Computed values

the aqueous cleavage of the Si-N bond of Si(NHSiH3)(OH)2-NHSiH3 (a cluster model of silicon nitride) by water, 3 further explicit waters, in pure water, associative path by r2SCAN-D4/SMD//B3LYP-D4 (remark: this method missed its lab check; in ωB97M-V/SMD it lies below a neighboring minimum, so is no barrier from that side) → ΔG‡ for Si-N bond cleavage via TS3 measured from the separated reactants at 25 °C 21.4 kJ mol⁻¹